DFT results

At the r2SCAN+rVV10 level, WMo₂Se₂S₄ (P3m1, no. 156) shows a gap slope with pressure of 49.1 meV/GPa, a computed gap slope with log volume of -1.78 eV, a computed least direct gap slope with log volume of -1.78 eV and a hydrostatic bulk modulus of 36.2 GPa.